When Bi$_{2}$PbS$_{4}$ in #62 is calculated with HSEsol, the ΔE$_{f}$ is -0.43 eV atom⁻¹.
When SnZnNi$_{6}$ in #225 is calculated with r2SCAN, the crystallographic density D$_{x}$ is 9.39 g cm⁻³, the energy above the convex hull of competing phases is 34 meV atom⁻¹ and the DOS at the Fermi level is 0.58 per eV per atom.
When Co$_{2}$YGe$_{2}$ in #139 is calculated with r2SCAN+rVV10, the integrated solar absorptance A$_{sol}$ of an optically flat surface is 48 %, the visible light transmission (VLT) at 10 nm film thickness is 36 %, the plasmonic figure of merit −ε′/ε″ at 633 nm is 0.00 and the optical reflectance for 633 nm light is 44 %.
We ran r2SCAN+U, with HSE06's ε∞ on WMn$_{3}$O$_{6}$ in #148 and found that its highest zone-centre vibrational frequency including the LO shift is 806 cm⁻¹.
We ran r2SCAN+U on double perovskite Ti$_{2}$MnCaO$_{6}$ in #105 and found that its crystallographic density D$_{x}$ is 4.41 g cm⁻³ and its energy above the convex hull of competing phases is 14 meV atom⁻¹.
We ran an independent-particle absorption spectrum (r2SCAN, shifted to HSE06's gap) on Ta$_{2}$AlO$_{6}$ in #136 (gap: HSE06, wavelength: 589, thickness: 500) and found that its theoretical offset of the absorption edge above E$_{g}$ is 0.07 eV, its n(589 nm) is 1.89 and its birefringence at 589 nm is 0.144.
When MnGe$_{2}$O$_{6}$ in #136 is calculated with r2SCAN+U, the ΔE$_{f}$ is -1.89 eV atom⁻¹.
When Mg$_{3}$GeN$_{3}$ in #148 is calculated with r2SCAN, the ΔE$_{f}$ is -0.68 eV atom⁻¹.